{"formula": "ordered Ge0.75Si0.25O2", "sg": "R-3", "xc": "r2SCAN+D3(BJ)", "electron band mass [m_0]": 0.24}
{"formula": "GaB5N3Sb3", "sg": "C2", "xc": "PBE+D3(BJ)", "electron band mass [m_0]": 0.53}
{"formula": "yttrium orthoniobate", "sg": "Cmmm", "case": "at a pressure of 3 GPa", "xc": "DFT-PBE", "electron band mass [m_0]": 0.87}
{"formula": "InGa4P5", "sg": "R3m", "case": "at 1.5 GPa", "xc": "DFT-PBE", "electron band mass [m_0]": 0.09}
{"formula": "SnGeSiS6", "sg": "Cc", "case": "biaxially strained by -3% in the (001) plane, cell otherwise fixed", "xc": "DFT-PBE", "electron band mass [m_0]": 0.53}
{"formula": "Mg2ZrGeO6", "sg": "R3", "xc": "DFT-PBE", "electron band mass [m_0]": 0.50}
{"formula": "SrTiN2", "sg": "P4/nmm", "xc": "DFT-PBEsol", "remark": "doubtful", "electron band mass [m_0]": 0.21}
{"formula": "Li2TaNbO6", "sg": "R3", "xc": "DFT (LDA)", "remark": "doubtful", "electron band mass [m_0]": 1.23}
{"formula": "HfPtS4", "sg": "P3m1", "case": "using the HfSnS4 cell parameters", "xc": "LDA (VWN)", "electron band mass [m_0]": 0.61}
{"formula": "K2NiF4-type Ca2SiO4", "sg": "I4/mmm", "case": "-1% biaxial strain in the (110) plane", "xc": "vdW-DF-cx", "electron band mass [m_0]": 0.61}
{"formula": "KCrP2O7", "sg": "C2", "case": "using the KCrAs2O7 cell parameters", "xc": "DFT-PBEsol", "remark": "doubtful", "electron band mass [m_0]": 2.44}
{"formula": "BaSrOTe", "sg": "P4/mmm", "xc": "DFT-PBE", "electron band mass [m_0]": 0.32}